Computed values

With r²SCAN+D3(BJ), we obtain for Ta2WMoS8 [#8] (+0.8% (001) biaxial strain) a lattice constant a of 25.25 Å, a lattice constant b of 3.278 Å, a lattice constant c of 5.632 Å, a density of 6.574 g/cm³, a mean distance to the nearest neighbour of 2.422 Å and a shortest distance from W to its first shell of neighbours of 2.410 Å. With r2SCAN meta-GGA, we obtain for PbSi11 [#156] (same cell size and shape as GeSi11) a theoretical band gap of 0.00 eV. With DFT-LDA, we obtain for CoNi4Si10 [#87] a density of states within about 0.4 eV of the Fermi level of 0.232 states/eV per atom. With DFT-LDA, we obtain for gamma TiAl a density of states within about 0.2 eV of the Fermi level of 0.936 states/eV per atom and a mean Fermi velocity of 3.582 10⁵ m/s.